Computed values

Compound  Space group  Functional  Remark  Formation energy [eV atom⁻¹]
Ca2HfZr3Ir4  C222  HSE06  doubtful: it includes the strain energy of another functional's geometry  -0.8